Na2NiCuAl4Si2 (space group I4/mmm, No. 139) by DFT-r2SCAN → enthalpy of formation -0.19 eV atom⁻¹
HfTl (space group Cmcm, No. 63) by DFT-PBEsol → enthalpy of formation 0.10 eV atom⁻¹